When orthorhombic Hf2GeO6 (Immm) is calculated with SevenNet-l3i5 (machine-learned potential), the volume is 10 Å³ per atom.
When Pb2AlNbO6 (P4/mmm) (+1.5% biaxial strain in the (001) plane) is calculated with PET-OMAD-S+D3(BJ) (machine-learned potential), the volume is 12 Å³ per atom.